Calculated properties

Task: estimate the r2SCAN result for Na2Pd2USe4 [C2/m].
Answer: resistivity times mean free path along worst axis 488 ×10⁻¹⁶ Ω m²